DFT results

* H-free amorphous silicon oxycarbide with 9 at.% C (Si₄₂C₁₀O₆₄ model), one Cl2 molecule, most stable location in one simulation box, center-to-nearest-atom distance in undisturbed glass: 3.08 Å, shortest contact: Cl···O 2.71 Å: r2SCAN+rVV10 (remark: not checked against measurements; the glass is a bond-switching model; for the intact gas, which may also react with the glass) solution energy (from the free gas, negative if bound) -0.65 eV, zero-point correction to the solution energy 0.02 eV
* an isolated pair of neutral Li and Ir atoms, lowest electronic state found, head-on collision, by centre-of-mass energy: scalar-relativistic Hartree-Fock (remark: not checked against measurements; lacks spin-orbit coupling, which matters here) distance of closest approach (at 1 eV) 1.787 Å, distance of closest approach (at 3 eV) 1.564 Å, distance of closest approach (at 10 eV) 1.253 Å, distance of closest approach (at 30 eV) 0.992 Å, distance of closest approach (at 100 eV) 0.742 Å
* amorphous SiO2 with 4.1 OH per nm², band of the C-H stretch of CH bonded to two C and Hf (5 modes per cell) at the reacting site after the step O-H* + O-Hf(C5H5)(NMe2)2* → (O)2Hf(C5H5)(NMe2)* + HNMe2 (earlier: HfCp(NMe2)3 binds at O-H and loses NMe2 as HNMe2), 1.5 nm² cell: GGA-PBEsol (remark: not checked against measurements; one small patch, and a learned potential made the glass; the product may have lower forms) infrared intensity (per cell, field normal to the surface) 8.5 km/mol
* nitrogen substituting for oxygen in amorphous indium gallium zinc oxide (In:Ga:Zn = 2:1:3), O site originally coordinated by two Zn at 1.98 and 2.02 Å and two In at 2.07 and 2.23 Å: HSE06 (relaxed in HSE06) (remark: a learned potential made the glass; not checked against measurements, and a related check on crystals missed; one site in one model) transition level below conduction band (+1/0) 1.01 eV, transition level below conduction band (0/-1) 0.97 eV, transition level above valence band (+1/-1) 1.34 eV, transition level above valence band (+1/0) 1.32 eV, transition level above valence band (0/-1) 1.35 eV
* a-TiO₂ slab with 4.1 surface OH per nm², reaction [C4H9S]* + MoCl5 → Cl* + [C4H9S]MoCl4 at a full inhibitor layer of butanethiol (bound by BuSH + OH* → C4H9S* + H2O; 2.7 per nm²), cell footprint 1.46 nm²: r2SCAN+rVV10 (remark: not checked against measurements; one patch of a glass that a learned potential made; the separated products may be too high) reaction energy (from the separated reactants to the separated products) -0.58 eV
* clean (0001) surface of ruthenium, S atom (in F3S; bonded to 3 F, and to 2 Ru of the surface) of reacted SF4 (split into F3S (on Ru) and F (on Ru)), coverage 0.99 × 10¹⁴ cm⁻²: PBEsol ΔSCF on r2SCAN+rVV10 geometries (remark: its lab check passed, but had no case like this; other products may be lower) core-level S 2p3/2 binding energy (from the Fermi level, calibrated to one measured line) 165.94 eV
* Br/Cu(111) with 1.5 Br atoms nm⁻² adsorbed on the originally clean surface, simulation cell with a 0.66 nm² cross-section parallel to the surface: r2SCAN+rVV10 (remark: this method missed its lab check on level shifts) work function 4.93 eV, change in work function from the unmodified surface -0.01 eV
* diamond cubic Si in Fd-3m, interstitial Cu, in the lowest form on its migration path: GGA-PBEsol (remark: the same calculation in r2SCAN missed its lab check) relaxation volume (charge +1, Fermi level at the valence band top) 5.4 Å³, relaxation volume (charge +1, Fermi level at the conduction band bottom) 2.4 Å³
* aqueous-phase Si-Si bond-breaking reaction of HF₂⁻ with the Si(OH)-Si dimer of a nine-atom Si(100) cage saturated with hydrogen (a cluster model of silicon), associative pathway, 3 additional explicit waters, etchant concentration 1 mol/L: PBE0-D3(BJ)/SMD//B3LYP-D4 (remark: this method missed its lab check; the change with temperature is unreliable) log10 of the Eyring rate per bond in s⁻¹ (80 °C, 1 mol/L of etchant) 2.9
* SiO₂/Si(001) interface with a nearby oxygen vacancy, 0.0 Å into the Si from interface 1, total charge +1, reaction: Si-H-Si → Si-Si + H on a nearby anion: r2SCAN + transition-state theory with a kT/h prefactor (remark: one path at one site in one model; more than one step, with one saddle converged; not checked against measurements) log10 of the zero-point-corrected forward rate per second (at 125 °C) -4.5, log10 of the zero-point-corrected forward rate per second (at 400 °C) 2.8, log10 of the zero-point-corrected reverse rate per second (at 125 °C) 1.6, log10 of the zero-point-corrected reverse rate per second (at 400 °C) 6.4
* tungsten monocarbide in P6̄m2, hexagonal, hydrogen atoms randomly occupying carbon lattice sites, concentration 6% on the carbon sublattice, 2.9 per 100 sites overall, frozen ions, orientationally averaged: LDA + Kubo-Greenwood on PBEsol geometries (remark: not checked against measurements; the extrapolation to zero broadening is over 20% unsure) residual resistivity 67.8 μΩ cm, residual resistivity per defect concentration 23 μΩ cm per % of sites
* amorphous In-Ga-Zn oxide (In:Ga:Zn = 1:1:2), O atom (neighbours Ga at 1.83 Å (which has 4 O), Ga at 1.84 Å (4 O), In at 2.21 Å (6 O)), defect-free, quenched sample 1, 1 eV broadening, energy scale calibrated to ZnO's measured peak: r2SCAN with a full core hole (remark: such values missed their lab check; a learned potential made the glass) onset of the O K-edge absorption (where the cross-section reaches 0.25 Mb) 532.49 eV, centroid of the O K-edge absorption (over 528 to 548 eV) 538.54 eV, peak energy of the O K-edge absorption (1st of 2 peaks) 535.4 eV, peak energy of the O K-edge absorption (2nd of 2 peaks) 539.7 eV
* AgTe₃ in Im3̄m, cubic, crystal structure from r2SCAN: GGA-PBEsol (remark: without dispersion, so weakly bound layers or chains may lie too far apart; the lattice has imaginary phonons at 295 K in one or more functionals) mean Fermi velocity 10.4 ×10⁵ m/s
* wurtzite GaN with Mg on 25% of the cation sites and W on 8.33% of the cation sites, stress-free, one quasi-random Ga32Mg12W4N48 cell: GGA-PBEsol (remark: not checked against measurements) lattice constant a 3.257 Å, lattice constant c 5.226 Å
* Pca2₁ Hf₀.₅Zr₀.₅O₂ with 9.38% Mg on cation sites, compensated by vacancies on 4.69% of O sites, cell and ions relaxed to zero stress, single Zr₁₅Hf₁₄Mg₃O₆₁ SQS cell: r2SCAN+rVV10 volume per cation site 33.23 Å³, mean polar displacement of the anions from their fluorite sites 0.224 Å
* Cu₂O(100) with bridging OH at an areal density of 5.6/nm², standing in for copper's native oxide, tetrakis(dimethylamido)hafnium adsorbed on a full inhibitor layer of 3-hexyne (bound by hexyne + H* → C6H11*; 2.8 per nm²), less one molecule per cell,, cell footprint 1.43 nm²: rev-vdW-DF2//r2SCAN+rVV10 (remark: not checked against measurements) molecular adsorption energy (negative if bound) -0.71 eV
* indium gallium zinc oxide in P2/m, monoclinic, N substituting for O adjacent to a Zn vacancy, Ga and Zn ordered in rows, charge -2, spin 1/2, on the O site with 2 Ga and 2 Zn at a mean 2.03 Å, about Cs symmetry, nucleus: N with 2 Ga at 1.90 Å and 1 Zn at 1.95 Å, part of the defect and with the most spin: HSE06 principal ¹⁴N hyperfine value (smallest in size) -6.62 MHz, principal ¹⁴N hyperfine value (middle in size) -6.64 MHz, principal ¹⁴N hyperfine value (largest in size) 118 MHz, core-polarization part of the isotropic ¹⁴N hyperfine coupling -42.6 MHz
* clean (110) surface of molybdenum, surface Mo atom (bonded to 10 Mo, and to S of the adsorbate; level with the adsorbate-free surface's top heavy atom; one of 2 alike) beside intact adsorbed PhSH, coverage 0.89 × 10¹⁴ cm⁻²: r2SCAN+rVV10 (remark: at best metastable, as a reacted form is lower) shortest bond length Mo-Mo 2.63 Å, longest bond length Mo-Mo 3.18 Å, bond length Mo-S (to the adsorbate) 2.43 Å
* glassy In₂O₃, O atom (bonded to 4 In at 2.05 to 2.35 Å), sample 2, generated by quenching, no defect introduced: r²SCAN (remark: such values missed their lab check; a learned potential made the glass) quadrupole coupling C_Q of ¹⁷O -2.39 MHz, field-gradient asymmetry η 0.56
* amorphous In-Ga-Zn oxide (In:Ga:Zn = 1:3:2), O atom (bonded to 1 Ga and 2 Zn at 1.84 to 1.95 Å), defect-free, quenched sample 5: LAK on r2SCAN geometries (remark: such values missed their lab check; a learned potential made the glass) quadrupole coupling C_Q of ¹⁷O 3.57 MHz
* gas-phase dissociation AlHPh → AlPh + H: ωB97M-V//ωB97X-D3(BJ) (remark: not checked against measurements) bond dissociation energy at 0 K 1.83 eV
* isolated neutral S–Ar atom pair, lowest electronic state found, relative to the separated-atom limit: scalar-relativistic PBE0 (remark: not checked against measurements) interaction energy (2.8 Å apart) 0.169 eV, interaction energy (3 Å apart) 0.074 eV, interaction energy (3.25 Å apart) 0.022 eV
* pristine W(110) compared with an amorphous Si₃N₄ surface carrying 4.3 NH₂ and 4.3 NH groups per nm², initial uptake of Mo(CO)6 after the inhibitor CF3COOH (100 Pa; a layer with a one-molecule gap in each cell wherever it stays), partial pressure of the precursor: 10 Pa: transition-state theory on r2SCAN+rVV10 (no better than guessing on published processes) (remark: this method missed its lab check on sticking probabilities; first steps on ideal surfaces, not a film's selectivity; one patch of a glass that a learned potential made; the slab has a lower form; this approach missed its lab check on selectivity; uptake on Si3N4 may be too high; uptake on W(110) is rough) log10 of the uptake rate on W(110) over that on Si3N4 (150 °C) 14.0, log10 of the uptake rate on W(110) over that on Si3N4 (250 °C) 12.0, log10 of the uptake rate on W(110) over that on Si3N4 (350 °C) 10.7
* gaseous MoCp2(OH)2, name: bis(cyclopentadienyl)dihydroxomolybdenum: ωB97M-V//ωB97X-D3(BJ) ground-state spin multiplicity 1
* copper dialuminide in I4/mcm, tetragonal, off-center C on the Al site: RPBE + defect scattering theory (remark: not checked against measurements) residual resistivity in the dilute limit (averaged over directions) 9.63 μΩ cm per at.%
* nitrogen vacancy near the SiO₂/GaN(11̄00) interface, GaN side of interface 2, depth 1.8 Å, 4 Ga first neighbours: HSE06 (remark: one site in one model; this method missed its lab check) isotropic Ga-69 hyperfine coupling of the atom with the most spin (charge state -2) 1817.6 MHz
* a-Al₂O₃ slab with 7.2 surface OH per nm², reaction O-H* + Ru(EtCp)2 → O-Ru(EtCp)* + EtCpH (Ru(EtCp)2 = bis(ethylcyclopentadienyl)ruthenium) at a full inhibitor layer of bis(dimethylamino)dimethylsilane (bound by SiMe2(NMe2)2 + H* → SiC4H12N* + C2H7N; 1.8 per nm²), cell footprint 1.11 nm²: rev-vdW-DF2//r2SCAN+rVV10 (remark: not checked against measurements; one patch of a glass that a learned potential made; the slab has a lower form) transition-state energy (relative to the separated reactants) 2.78 eV, activation barrier (from the adsorbed state) 3.44 eV, shift of the transition-state energy by the inhibitor (inhibited less uninhibited surface, each at its best site) 1.84 eV, reaction energy (from the separated reactants to the adsorbed products) 2.40 eV, reaction energy (from the separated reactants to the separated products) 2.99 eV
* the gas-phase dissociation AsH2(CF3) → AsH2 + CF3: CCSD(T)//ωB97X-D3(BJ) (remark: not checked against measurements) bond dissociation energy at 0 K 2.70 eV
* unsupported 6-cation-layer ZrO₂ (110) slab cleaved from the tetragonal P42/nmc phase, top and bottom surfaces each with 1 HF added per 26 Å², Miller indices of the 3.6 × 3.6 × 5.2 Å cell: HSE06 on r2SCAN+rVV10 geometries (remark: not checked against measurements; it may have no barrier to the lower form; sensitive to the arrangement of H; only metastable) magnitude of the difference between its faces' vacuum levels 0.01 eV, change in ionisation energy from the bare film (from the bulk band edge, mean of both faces) -0.03 eV
* a-ZrO₂/a-Al₂O₃ stack, O atom (bonded to 3 Al at 1.73 to 1.90 Å; 2.2 Å from the defect's centre; 2.0 Å into the amorphous Al2O3 from the interface) at interstitial H (charge -1; 2.0 Å into the amorphous Al2O3 from the interface) in a stack: r2SCAN ΔSCF on HSE06 geometries (remark: atoms' shifts narrowly missed their lab check; one small model of the interface; includes a wider rearrangement of the stack; includes this model's interface dipole) core-level O 1s binding-energy shift (relative to the mean line inside the amorphous ZrO2 without the defect) 0.52 eV
* dissociative electron capture by gaseous SnH₂(NH₂)₂ to give SnH(NH₂)₂⁻ and atomic hydrogen: ωB97M-V//ωB97X-D3(BJ) (remark: not checked against measurements) thermochemical threshold energy at 0 K 1.18 eV
* gaseous AlMe(NHMe)⁻, singlet, anion of: methyl(methylamido)aluminium: ωB97X-D3(BJ) Al-C distance (center to ligand) 2.057 Å, Al-N distance 1.854 Å, C-Al-N angle 97 degrees